Computed values

HISS + transition-state theory with r²SCAN prefactors predicts that fluorine substituting for oxygen in amorphous indium gallium zinc oxide (In:Ga:Zn = 2:1:3) (averaged over sites) (remark: a learned potential made the glass; not checked against measurements; a lower hop is often missed; one hop doesn't show how mobile it is) has a lg of the lowest-barrier F migration-hop rate in s⁻¹, charge +1, at 100 °C of -13.9, a lg of the lowest-barrier F migration-hop rate in s⁻¹, charge +1, at 250 °C of -6.3 and a lg of the lowest-barrier F migration-hop rate in s⁻¹, charge +1, at 400 °C of -2.1.
RPBE predicts that Si at the Σ7 (321)[-111] symmetric tilt grain boundary in bcc W (solute coverage of one atom per 0.94 nm²) (remark: only its sign in r2SCAN was checked against measurements) has a Rice-Wang embrittlement energy per solute atom, signed negative for embrittlers and positive for cohesion enhancers, solute at its lowest-energy site on either fracture surface of -0.90 eV.